Calculations on HfSi2O6 (C222, #21) (under +1.2% shear between [100] and [001]) with LDA yield a calculated lowest direct band-gap energy E_dir of 5.001 eV. With GW (G0W0 from PBE), we obtain for ordered Hf0.5Zr0.5S2 (P2/m, #10) a calculated energy gap of 1.55 eV.